{"formula": "amorphous ZrO₂/amorphous Al₂O₃ heterostructure", "case": "Zr atom (bonded to 6 O at 2.06 to 2.26 Å; 2.4 Å from the defect's centre; 4.7 Å into the amorphous ZrO2 from the interface) at an O vacancy (charge +2; 5.7 Å into the amorphous ZrO2 from the interface) in a stack", "xc": "hybrid DFT (HSE06)", "remark": "one small model of the interface; includes a wider rearrangement of the stack", "q_IAO(Zr) in the ground state [e]": 1.61}